Relaxed structures from a DFT study of Ga on Si's site near the interface of SiO2 on the polar faces of GaN

They can include metastable forms and reference structures, such as a clean host or a free molecule. Learned potentials proposed many of the starting structures, and made any amorphous part.

A periodic cell (Ga80H6N75O73Si32, net moment 1 μB), relaxed in r2SCAN:
266
Lattice="11.4786 0 0 -0.4415 11.4701 0 0.483 -0.349 25.1699" pbc="T T T"
N 2.304 8.856 0.438
N 8.467 7.209 0.498
N 4.598 11.123 0.601
N 9.386 4.19 0.7
N 6.253 4.891 0.744
N 3.226 5.742 0.718
N 0.122 6.487 0.72
N 5.416 8.02 0.684
N 1.895 0.472 0.85
N 1.015 3.477 0.85
N 10.714 9.572 0.827
N 7.726 10.363 0.84
N 10.319 1.196 0.905
N 7.201 1.934 0.895
N 4.114 2.731 0.965
Ga 10.258 7.743 1.25
Ga 4.077 9.356 1.213
Ga 3.724 0.891 1.349
Ga 8.02 5.443 1.262
Ga 1.884 7.07 1.265
Ga 7.205 8.555 1.316
Ga 1.033 10.1 1.317
Ga 6.762 0.12 1.381
Ga 8.981 2.439 1.434
Ga 2.768 4.005 1.437
Ga 11.127 4.746 1.362
Ga 5.002 6.212 1.369
Ga 0.568 1.712 1.499
Ga 5.884 3.195 1.522
Ga 9.458 10.897 1.491
N 10.256 7.779 3.243
N 4.096 9.322 3.217
N 6.757 0.125 3.342
N 3.684 0.895 3.331
N 11.152 4.727 3.321
N 8.064 5.5 3.254
N 4.991 6.26 3.313
N 1.904 7.051 3.251
N 7.195 8.54 3.272
N 1.028 10.075 3.28
N 0.589 1.682 3.421
N 8.957 2.442 3.387
N 5.873 3.196 3.437
N 2.772 3.982 3.372
N 9.423 10.85 3.416
Ga 3.221 5.776 3.948
Ga 0.126 6.526 3.901
Ga 8.511 7.265 3.932
Ga 5.419 8.054 3.918
Ga 2.354 8.82 3.929
Ga 10.749 9.544 3.943
Ga 1.918 0.381 3.965
Ga 10.294 1.174 4.022
Ga 7.196 1.904 4.007
Ga 4.089 2.682 4.002
Ga 1.005 3.478 3.998
Ga 9.38 4.244 3.96
Ga 6.32 5.001 3.978
Ga 7.64 10.318 3.966
Ga 4.549 11.083 3.957
N 1.904 0.378 5.92
N 7.182 1.914 5.944
N 1.007 3.459 5.933
N 9.381 4.242 5.913
N 6.311 5 5.928
N 3.237 5.761 5.899
N 0.138 6.519 5.877
N 8.512 7.274 5.897
N 5.432 8.049 5.893
N 2.359 8.827 5.893
N 10.758 9.555 5.898
N 7.642 10.32 5.922
N 4.553 11.088 5.921
N 10.296 1.163 5.969
N 4.086 2.69 5.955
Ga 8.947 2.449 6.536
Ga 11.157 4.729 6.53
Ga 1.916 7.039 6.505
Ga 10.279 7.788 6.527
Ga 9.422 10.817 6.538
Ga 6.762 0.126 6.566
Ga 3.66 0.887 6.559
Ga 0.605 1.667 6.569
Ga 5.867 3.213 6.558
Ga 2.761 3.991 6.556
Ga 8.062 5.505 6.588
Ga 4.994 6.272 6.572
Ga 7.195 8.544 6.567
Ga 4.121 9.31 6.573
Ga 1.026 10.078 6.578
N 1.944 7.044 8.441
N 6.772 0.131 8.521
N 3.654 0.889 8.511
N 0.623 1.657 8.527
N 8.932 2.444 8.464
N 5.855 3.219 8.507
N 2.731 4.001 8.503
N 11.155 4.708 8.479
N 5 6.268 8.542
N 10.275 7.787 8.479
N 7.206 8.546 8.533
N 4.139 9.31 8.547
N 9.444 10.804 8.484
N 8.043 5.495 8.55
N 1.031 10.082 8.558
Ga 10.281 1.164 9.014
Ga 0.17 6.517 8.993
Ga 7.177 1.935 9.135
Ga 4.063 2.712 9.067
Ga 9.383 4.209 9.13
Ga 4.558 11.122 9.14
Ga 1.923 0.385 9.246
Ga 0.988 3.447 9.189
Ga 6.276 4.976 9.243
Ga 3.226 5.764 9.17
Ga 8.525 7.27 9.184
Ga 5.466 8.028 9.216
Ga 2.356 8.796 9.158
Ga 10.753 9.535 9.196
Ga 7.684 10.335 9.157
N 10.249 1.176 10.888
N 0.244 6.521 10.863
N 3.997 2.739 10.95
N 7.142 1.943 11.083
N 9.375 4.192 11.068
N 3.244 5.751 11.106
N 2.4 8.799 11.118
N 7.753 10.36 11.099
N 4.555 11.148 11.114
N 0.915 3.418 11.218
N 8.532 7.244 11.152
N 5.495 8.05 11.235
N 10.786 9.477 11.215
N 1.947 0.387 11.309
N 6.228 4.949 11.257
Ga 11.122 4.835 11.603
Ga 4.153 9.354 11.555
Ga 6.817 0.148 11.719
Ga 0.445 1.553 11.724
Ga 8.938 2.402 11.668
Ga 5.737 3.109 11.728
Ga 10.36 7.594 11.671
Ga 9.546 10.897 11.666
Ga 3.773 1.029 11.785
Ga 2.737 3.979 11.779
Ga 8.034 5.436 11.767
Ga 1.913 6.998 11.758
Ga 7.3 8.597 11.845
Ga 1.074 10.015 11.927
Ga 4.935 6.266 11.971
O 10.661 6.039 13.047
O 11 0.335 13.171
O 4.927 2.031 13.184
H 2.77 3.917 13.311
H 1.715 6.853 13.279
O 8.934 1.94 13.423
O 6.238 11.182 13.438
O 8.216 5.288 13.554
O 7.562 8.864 13.626
O 1.186 9.522 13.656
O 4.776 6.416 13.784
Si 9.847 0.898 14.245
Si 9.642 5.548 14.235
Si 7.153 10.251 14.387
O 3.413 10.581 14.556
O 8.559 11.059 14.71
Si 4.998 2.443 14.794
O 6.03 3.728 14.795
Si 2.277 9.46 14.845
O 10.19 4.196 14.9
O 3.038 8.022 14.916
Si 3.882 6.664 15.114
O 3.512 2.894 15.277
O 2.796 5.442 15.274
O 9.681 6.767 15.292
O 10.581 1.642 15.473
O 5.54 1.283 15.727
O 0.991 3.444 15.703
O 6.202 9.982 15.663
Si 10.896 3.17 15.929
Si 2.5 3.985 15.918
Ga 4.675 10.985 15.852
O 7.353 5.892 15.99
Si 6.764 4.361 16.1
O 1.554 9.663 16.272
Si 8.547 6.932 16.42
O 4.728 6.778 16.53
O 7.906 3.348 16.62
O 8.262 8.512 16.61
O 10.531 9.911 16.833
O 5.622 4.455 17.254
O 10.321 3.34 17.449
Si 9.051 9.659 17.446
O 2.659 4.099 17.498
Si 0.525 9.632 17.488
O 4.024 10.684 17.517
O 8.103 10.96 17.608
Si 5.25 5.931 17.837
O 9.109 6.444 17.855
Si 8.773 3.201 17.991
O 0.564 8.189 18.259
O 0.903 10.812 18.549
O 8.485 1.807 18.735
O 6.585 6.434 18.66
Si 7.95 0.292 18.904
Si 2.739 4.852 18.909
O 4.064 5.794 18.921
Si 4.799 -0.225 18.973
O 6.364 0.201 19.031
Si 8.111 5.956 19.039
O 9.388 9.206 18.972
O 8.312 4.344 19.058
O 1.448 5.8 19.16
O 3.977 1.153 19.291
Si 0.988 7.305 19.556
O 2.862 3.643 19.954
Si 1.168 -0.149 20.084
O 3.997 10.058 20.058
O 2.261 8.018 20.25
O 1.639 1.38 20.336
Si 3.116 2.088 20.294
Si 9.397 10.116 20.321
O 8.106 11.08 20.262
O 8.58 6.605 20.436
O 10.655 11.117 20.483
O 11.208 7.157 20.595
Si 2.84 9.359 20.951
O 1.617 10.413 21.078
Si 9.749 7.373 21.257
O 9.426 8.955 21.438
O 3.961 2.207 21.671
O 5.367 0.048 22.326
O 3.236 8.923 22.477
Si 4.838 1.482 22.796
O 9.66 6.762 22.788
O 5.736 8.961 23.404
O 4.924 4.466 23.508
O 11.065 4.596 23.538
O 1.108 7.653 23.519
O 6.054 2.24 23.572
O 9.784 2.228 23.618
O 8.372 4.419 23.632
O 2.331 5.045 23.562
O 6.981 6.563 23.646
O 1.129 1.198 23.735
O 7.797 -0.246 23.8
O 4.285 6.908 23.8
O 8.328 8.636 23.828
Si 2.281 8.703 23.783
Ga 5.608 10.702 23.77
O 9.923 10.651 23.822
O 3.71 1.027 23.945
Ga 0.766 5.9 23.924
Si 8.54 7.049 23.92
O 1.636 10.202 23.884
Si 9.799 3.768 24.043
Ga 6.612 4.008 23.961
Ga 10.864 0.893 24.097
Si 3.782 5.383 24.089
Si 5.743 7.559 24.08
Si 8.455 10.17 24.237
Si 2.319 0.282 24.257
H 7.655 1.553 25.039
H 1.508 3.074 24.996
H 11.143 9.343 24.98
H 4.677 2.406 25.119

A periodic cell (Ga80H6N75O73Si32, charge +1), relaxed in r2SCAN:
266
Lattice="11.4786 0 0 -0.4415 11.4701 0 0.483 -0.349 25.1699" pbc="T T T"
N 8.473 7.224 0.503
N 2.302 8.868 0.45
N 4.61 11.138 0.596
N 9.395 4.204 0.706
N 6.262 4.91 0.749
N 3.234 5.758 0.724
N 0.129 6.497 0.735
N 5.424 8.042 0.685
N 10.72 9.585 0.837
N 7.738 10.381 0.838
N 1.898 0.481 0.867
N 10.33 1.21 0.908
N 7.213 1.95 0.894
N 1.025 3.492 0.86
N 4.126 2.751 0.973
Ga 4.085 9.375 1.209
Ga 3.736 0.908 1.338
Ga 8.03 5.457 1.263
Ga 1.891 7.081 1.271
Ga 10.266 7.757 1.254
Ga 7.215 8.574 1.314
Ga 1.036 10.113 1.334
Ga 6.774 0.136 1.374
Ga 8.993 2.453 1.434
Ga 2.778 4.023 1.442
Ga 11.134 4.758 1.371
Ga 5.012 6.232 1.367
Ga 0.576 1.728 1.506
Ga 5.899 3.212 1.521
Ga 9.467 10.913 1.494
N 4.113 9.341 3.216
N 6.78 0.144 3.341
N 3.702 0.915 3.328
N 11.168 4.748 3.334
N 8.084 5.52 3.26
N 5.01 6.281 3.313
N 1.92 7.071 3.256
N 10.273 7.8 3.253
N 7.216 8.56 3.273
N 1.042 10.093 3.295
N 0.604 1.703 3.429
N 8.978 2.46 3.391
N 5.897 3.215 3.437
N 2.789 4.005 3.379
N 9.441 10.87 3.421
Ga 3.241 5.801 3.946
Ga 0.145 6.549 3.903
Ga 8.528 7.285 3.935
Ga 5.441 8.075 3.909
Ga 2.373 8.839 3.925
Ga 10.762 9.565 3.948
Ga 4.571 11.104 3.943
Ga 1.937 0.403 3.958
Ga 10.31 1.192 4.025
Ga 7.218 1.923 4.003
Ga 4.113 2.703 3.986
Ga 1.023 3.498 3.998
Ga 9.396 4.261 3.962
Ga 6.34 5.023 3.973
Ga 7.66 10.336 3.965
N 1.927 0.406 5.92
N 7.215 1.938 5.946
N 4.12 2.718 5.94
N 1.03 3.485 5.939
N 9.404 4.259 5.922
N 6.34 5.025 5.927
N 3.265 5.797 5.903
N 0.166 6.55 5.889
N 8.537 7.296 5.908
N 5.466 8.072 5.886
N 2.385 8.849 5.895
N 10.777 9.582 5.91
N 7.674 10.338 5.929
N 4.585 11.113 5.91
N 10.319 1.181 5.98
Ga 3.693 0.917 6.526
Ga 8.977 2.466 6.545
Ga 5.9 3.237 6.543
Ga 2.798 4.017 6.521
Ga 11.177 4.76 6.515
Ga 1.944 7.069 6.512
Ga 10.3 7.815 6.527
Ga 4.155 9.333 6.547
Ga 6.796 0.148 6.553
Ga 0.624 1.691 6.559
Ga 8.089 5.526 6.586
Ga 5.029 6.302 6.562
Ga 7.219 8.567 6.574
Ga 1.051 10.102 6.558
Ga 9.445 10.841 6.554
N 6.822 0.154 8.508
N 3.695 0.926 8.475
N 0.644 1.696 8.538
N 8.975 2.456 8.488
N 5.9 3.246 8.499
N 2.783 4.034 8.468
N 11.177 4.754 8.471
N 5.048 6.303 8.539
N 1.978 7.082 8.477
N 10.302 7.821 8.492
N 4.184 9.338 8.512
N 1.063 10.112 8.547
N 9.475 10.829 8.521
N 8.083 5.514 8.56
N 7.233 8.57 8.553
Ga 4.107 2.741 9.04
Ga 0.184 6.552 8.976
Ga 10.31 1.179 9.053
Ga 7.206 1.955 9.126
Ga 1.038 3.516 9.112
Ga 9.416 4.224 9.132
Ga 3.292 5.776 9.123
Ga 2.425 8.873 9.129
Ga 4.598 11.144 9.092
Ga 1.973 0.415 9.173
Ga 6.314 5.002 9.232
Ga 8.552 7.292 9.183
Ga 5.482 8.068 9.246
Ga 10.794 9.563 9.204
Ga 7.707 10.354 9.174
N 4.039 2.79 10.925
N 0.265 6.556 10.889
N 10.324 1.178 10.972
N 4.585 11.191 11.009
N 7.174 1.953 11.09
N 0.987 3.519 11.127
N 9.418 4.188 11.079
N 3.29 5.785 11.107
N 2.464 8.883 11.128
N 8.572 7.254 11.165
N 5.501 8.082 11.245
N 10.842 9.491 11.229
N 7.755 10.374 11.15
N 1.992 0.441 11.251
N 6.262 4.971 11.254
Ga 1.994 7.085 11.371
Ga 0.579 1.692 11.462
Ga 11.153 4.847 11.607
Ga 6.792 0.152 11.651
Ga 3.823 1.056 11.706
Ga 8.969 2.399 11.707
Ga 5.769 3.131 11.718
Ga 10.379 7.634 11.685
Ga 9.555 10.874 11.736
Ga 2.788 4.007 11.779
Ga 8.07 5.438 11.762
Ga 7.303 8.58 11.841
Ga 4.214 9.447 11.795
Ga 1.114 10.099 11.914
Ga 4.989 6.305 11.976
O 10.73 5.996 13.081
O 4.934 1.968 13.152
H 2.765 3.924 13.297
O 10.67 -0.09 13.375
O 8.786 1.802 13.409
O 5.92 10.827 13.406
O 8.258 5.234 13.54
O 4.562 10.225 13.521
O 1.686 9.962 13.63
O 7.504 8.729 13.658
O 4.74 6.296 13.786
Si 9.681 5.468 14.236
Si 9.616 0.737 14.3
H 0.431 7.966 14.513
Si 6.977 9.975 14.518
O 2.934 7.891 14.741
Si 4.967 2.358 14.767
O 6.007 3.632 14.779
Si 1.6 8.832 14.784
O 8.097 11.094 14.828
O 10.201 4.086 14.863
Si 3.802 6.548 15.081
O 3.494 2.789 15.286
O 2.714 5.324 15.256
O 9.683 6.662 15.319
O 10.414 1.518 15.474
O 5.52 1.14 15.627
O 0.951 3.244 15.695
O 5.999 9.713 15.748
Si 10.838 3.027 15.911
Si 2.44 3.856 15.912
O 7.298 5.853 15.95
Si 6.719 4.317 16.073
O 1.503 9.517 16.246
Ga 4.864 10.972 16.257
Si 8.506 6.869 16.396
O 4.615 6.722 16.508
O 8.244 8.469 16.537
O 7.86 3.31 16.604
O 10.497 9.859 16.83
O 5.558 4.41 17.206
O 10.268 3.248 17.431
Si 9.014 9.596 17.431
O 2.585 4.007 17.49
Si 0.489 9.576 17.5
O 3.798 10.671 17.615
O 8.067 10.899 17.587
Si 5.175 5.875 17.811
O 9.033 6.416 17.85
Si 8.719 3.148 17.979
O 0.517 8.152 18.293
O 0.887 10.782 18.517
O 6.514 6.375 18.632
O 8.388 1.754 18.714
O 6.302 0.072 18.895
Si 7.9 0.226 18.88
Si 2.667 4.781 18.894
O 3.997 5.715 18.896
O 8.264 4.298 19.038
Si 8.043 5.911 19.033
O 9.315 9.133 18.953
O 1.384 5.742 19.129
Si 4.274 11.195 19.068
O 3.989 1.135 19.404
Si 0.944 7.238 19.571
O 2.782 3.593 19.962
Si 1.119 -0.211 20.067
O 3.956 9.996 20.124
O 8.033 11.016 20.24
O 2.233 7.924 20.269
Si 9.337 10.059 20.297
O 1.609 1.304 20.362
Si 3.061 2.061 20.363
O 8.521 6.559 20.427
O 10.591 11.071 20.409
O 11.158 7.092 20.595
Si 2.777 9.277 20.977
O 1.528 10.305 21.05
Si 9.698 7.322 21.25
O 9.385 8.91 21.417
O 3.886 2.227 21.743
O 5.366 0.08 22.311
O 3.198 8.889 22.497
Si 4.827 1.498 22.821
O 9.628 6.738 22.783
O 5.73 8.977 23.391
O 4.926 4.485 23.507
O 11.067 4.605 23.54
O 9.793 2.237 23.623
O 6.048 2.257 23.585
O 8.373 4.421 23.64
O 2.333 5.068 23.567
O 1.068 7.67 23.553
O 1.145 1.213 23.744
O 6.976 6.575 23.654
O 7.806 -0.237 23.789
O 4.286 6.925 23.813
O 8.336 8.646 23.829
Si 2.255 8.705 23.815
Ga 5.616 10.721 23.751
O 9.934 10.663 23.815
Ga 0.763 5.907 23.939
Si 8.534 7.058 23.929
O 1.63 10.213 23.892
O 3.73 1.007 23.984
Si 9.802 3.777 24.048
Ga 6.611 4.025 23.966
Ga 10.877 0.904 24.101
Si 3.786 5.399 24.093
Si 5.743 7.58 24.081
Si 8.466 10.183 24.233
Si 2.322 0.287 24.277
H 7.67 1.573 25.037
H 1.516 3.089 25.006
H 11.152 9.355 24.989
H 4.694 2.434 25.128

A periodic cell (Ga80H6N75O73Si32, charge +1), relaxed in r2SCAN:
266
Lattice="11.4786 0 0 -0.4415 11.4701 0 0.483 -0.349 25.1699" pbc="T T T"
N 2.299 8.857 0.437
N 8.461 7.213 0.498
N 4.594 11.125 0.602
N 9.38 4.194 0.702
N 6.249 4.895 0.745
N 3.223 5.744 0.719
N 0.118 6.488 0.719
N 5.41 8.023 0.682
N 1.891 0.473 0.85
N 10.708 9.573 0.829
N 7.721 10.366 0.842
N 10.315 1.198 0.907
N 7.196 1.937 0.896
N 1.01 3.479 0.853
N 4.108 2.732 0.961
Ga 10.252 7.744 1.248
Ga 4.071 9.357 1.211
Ga 3.719 0.892 1.348
Ga 8.016 5.447 1.262
Ga 1.878 7.072 1.263
Ga 7.2 8.557 1.314
Ga 1.028 10.1 1.317
Ga 6.759 0.122 1.382
Ga 8.978 2.442 1.433
Ga 2.763 4.007 1.437
Ga 11.122 4.749 1.361
Ga 4.997 6.218 1.37
Ga 0.565 1.714 1.499
Ga 5.879 3.198 1.519
Ga 9.454 10.898 1.491
N 10.252 7.781 3.244
N 4.092 9.324 3.218
N 6.752 0.127 3.344
N 3.679 0.897 3.332
N 11.148 4.728 3.324
N 8.059 5.501 3.257
N 4.986 6.263 3.315
N 1.899 7.052 3.252
N 7.19 8.541 3.273
N 1.023 10.077 3.282
N 0.585 1.684 3.423
N 8.953 2.443 3.389
N 5.868 3.198 3.436
N 2.768 3.984 3.374
N 9.419 10.851 3.418
Ga 3.216 5.778 3.948
Ga 0.121 6.529 3.9
Ga 8.506 7.267 3.932
Ga 5.415 8.057 3.918
Ga 2.35 8.822 3.928
Ga 10.744 9.546 3.942
Ga 1.914 0.381 3.965
Ga 10.289 1.175 4.022
Ga 7.191 1.905 4.006
Ga 4.085 2.683 4.002
Ga 1.001 3.48 3.997
Ga 9.376 4.246 3.96
Ga 6.315 5.003 3.978
Ga 7.636 10.319 3.965
Ga 4.545 11.084 3.957
N 1.901 0.38 5.923
N 7.178 1.915 5.945
N 1.004 3.461 5.937
N 9.378 4.244 5.916
N 6.306 5.002 5.931
N 3.233 5.763 5.904
N 0.135 6.52 5.88
N 8.508 7.275 5.899
N 5.429 8.05 5.896
N 2.356 8.828 5.896
N 10.755 9.557 5.9
N 7.638 10.322 5.923
N 4.549 11.089 5.923
N 10.293 1.164 5.971
N 4.083 2.691 5.958
Ga 8.944 2.45 6.537
Ga 11.154 4.732 6.53
Ga 1.911 7.043 6.504
Ga 10.274 7.79 6.526
Ga 9.417 10.819 6.538
Ga 6.758 0.127 6.566
Ga 3.657 0.889 6.56
Ga 0.601 1.668 6.57
Ga 5.864 3.215 6.559
Ga 2.759 3.992 6.556
Ga 8.058 5.507 6.588
Ga 4.99 6.275 6.574
Ga 7.191 8.546 6.568
Ga 4.117 9.312 6.574
Ga 1.022 10.08 6.579
N 1.942 7.044 8.447
N 6.77 0.13 8.522
N 3.651 0.89 8.515
N 0.619 1.658 8.53
N 8.93 2.444 8.465
N 5.853 3.218 8.51
N 2.728 4 8.51
N 11.153 4.708 8.484
N 4.996 6.268 8.549
N 10.273 7.787 8.48
N 7.203 8.546 8.535
N 4.137 9.31 8.549
N 9.441 10.804 8.486
N 8.039 5.494 8.551
N 1.028 10.083 8.56
Ga 10.277 1.162 9.016
Ga 0.165 6.519 8.992
Ga 7.175 1.933 9.137
Ga 4.063 2.709 9.067
Ga 9.379 4.207 9.131
Ga 4.557 11.121 9.143
Ga 1.92 0.385 9.249
Ga 0.984 3.444 9.192
Ga 6.274 4.974 9.245
Ga 3.222 5.764 9.168
Ga 8.523 7.269 9.185
Ga 5.464 8.029 9.221
Ga 2.355 8.8 9.159
Ga 10.749 9.535 9.198
Ga 7.681 10.335 9.159
N 10.247 1.175 10.89
N 0.245 6.521 10.865
N 3.995 2.738 10.954
N 7.141 1.941 11.084
N 9.375 4.191 11.069
N 3.244 5.747 11.116
N 2.401 8.8 11.122
N 7.751 10.358 11.103
N 4.554 11.148 11.115
N 0.914 3.418 11.228
N 8.531 7.242 11.15
N 5.493 8.049 11.238
N 10.782 9.476 11.215
N 1.944 0.388 11.311
N 6.228 4.946 11.257
Ga 11.119 4.835 11.609
Ga 4.155 9.357 11.569
Ga 6.814 0.148 11.727
Ga 0.44 1.548 11.735
Ga 8.936 2.4 11.673
Ga 5.74 3.107 11.732
Ga 1.911 7.005 11.749
Ga 10.355 7.596 11.678
Ga 9.542 10.898 11.672
Ga 3.771 1.024 11.788
Ga 2.736 3.974 11.773
Ga 8.034 5.436 11.769
Ga 7.299 8.594 11.849
Ga 1.067 10.018 11.927
Ga 4.941 6.267 11.975
O 10.664 6.046 13.047
O 10.997 0.335 13.173
O 4.931 2.021 13.18
H 2.779 3.903 13.312
H 1.73 6.844 13.278
O 8.92 1.926 13.422
O 6.223 11.143 13.435
O 8.22 5.281 13.552
O 7.566 8.845 13.628
O 1.175 9.517 13.652
O 4.776 6.415 13.784
Si 9.836 0.889 14.249
Si 9.645 5.544 14.237
Si 7.148 10.225 14.398
O 3.414 10.558 14.549
O 8.552 11.046 14.7
Si 4.996 2.437 14.79
O 6.025 3.722 14.791
Si 2.265 9.45 14.841
O 10.201 4.187 14.884
O 3.007 7.999 14.899
Si 3.872 6.652 15.108
O 2.789 5.422 15.245
O 3.505 2.882 15.266
O 9.682 6.758 15.295
O 10.567 1.635 15.475
O 5.531 1.267 15.715
O 0.989 3.424 15.704
O 6.198 9.968 15.67
Ga 4.677 10.962 15.848
Si 10.89 3.162 15.928
Si 2.492 3.973 15.914
O 7.344 5.897 15.981
Si 6.759 4.365 16.096
O 1.552 9.659 16.27
Si 8.542 6.933 16.417
O 4.706 6.774 16.526
O 7.902 3.353 16.614
O 8.263 8.514 16.598
O 10.528 9.915 16.828
O 5.613 4.458 17.245
O 10.314 3.344 17.445
Si 9.048 9.66 17.44
O 2.662 4.112 17.489
Si 0.518 9.632 17.487
O 4 10.701 17.515
O 8.101 10.963 17.6
Si 5.243 5.932 17.836
O 9.1 6.447 17.854
Si 8.766 3.205 17.989
O 0.557 8.19 18.255
O 0.9 10.811 18.547
O 8.478 1.81 18.729
O 6.578 6.437 18.653
Si 7.946 0.294 18.895
Si 2.732 4.861 18.905
O 4.059 5.798 18.922
Si 4.791 -0.209 18.972
O 6.356 0.204 19.015
Si 8.104 5.959 19.038
O 9.382 9.206 18.966
O 8.302 4.346 19.055
O 1.443 5.808 19.155
O 3.972 1.168 19.288
Si 0.979 7.31 19.554
O 2.851 3.651 19.95
Si 1.153 -0.144 20.078
O 3.987 10.076 20.062
O 2.252 8.029 20.248
O 1.622 1.387 20.32
Si 3.095 2.096 20.285
Si 9.385 10.116 20.316
O 8.093 11.079 20.254
O 8.573 6.605 20.435
O 10.643 11.118 20.477
O 11.201 7.163 20.594
Si 2.825 9.369 20.951
O 1.608 10.428 21.079
Si 9.741 7.376 21.254
O 9.414 8.957 21.435
O 3.93 2.202 21.672
O 5.41 0.072 22.309
O 3.227 8.943 22.48
Si 4.821 1.486 22.785
O 9.656 6.767 22.788
O 5.722 8.965 23.402
O 4.921 4.466 23.505
O 11.063 4.591 23.538
O 1.109 7.645 23.512
O 9.773 2.226 23.627
O 6.027 2.258 23.566
O 8.372 4.422 23.628
O 2.327 5.035 23.567
O 6.975 6.562 23.647
O 1.129 1.204 23.739
O 7.791 -0.239 23.805
O 4.282 6.904 23.793
O 8.313 8.64 23.828
Si 2.271 8.704 23.781
Ga 5.604 10.703 23.775
O 9.918 10.652 23.826
O 3.715 0.987 23.932
Ga 0.761 5.897 23.92
Si 8.535 7.054 23.918
O 1.607 10.195 23.891
Si 9.796 3.768 24.044
Ga 6.614 4.034 23.961
Ga 10.862 0.894 24.094
Si 3.775 5.382 24.091
Si 5.737 7.561 24.077
Si 8.449 10.173 24.238
Si 2.308 0.273 24.257
H 7.658 1.554 25.04
H 1.503 3.077 24.998
H 11.138 9.346 24.982
H 4.671 2.409 25.115
